Computed values

When the (11-20) face of SrCa<sub>2</sub>Te<sub>3</sub> in P-3m1, no. 164 (d<sub>slab</sub> = 13.6 Å) is calculated with DFT (PBEsol), the surface energy σ is 0.66 J/m^2. We ran HSE06 hybrid DFT on H substituting for O in HfGeO4 in I41/a (1 in 16) and found that its lattice parameter a is 4.881 Å, its cell parameter along the c axis is 10.44 Å, its average distance from the dopant atom to the nearest neighboring atom is 1.983 Å and its lattice volume change on a per-atom basis is 0.496 %.